[r2SCAN+D3(BJ)-ATM+SOC] In3Se4 (R-3m), sheet, 1 layer (remark: doubtful: it includes the strain energy of another functional's geometry): ΔH_f = -0.63 eV per atom